According to r2SCAN ΔSCF on HSE06+D3(BJ) geometries, a W atom (bonded to 1 H at 2.03 Å and 5 Se at 2.49 to 2.53 Å; bonded to the added H; 3.1 Å into the monolayer WSe2 from the other interface) at a Se vacancy with added 2 H (charge +2; 1.3 Å into the monolayer WSe2 from the interface) in a stack of amorphous HfO2 on monolayer WSe2 (remark: atoms' shifts narrowly missed their lab check; one small model of the interface) has a core-level W 4f binding-energy shift (relative to the same atom without the defect) of 0.63 eV.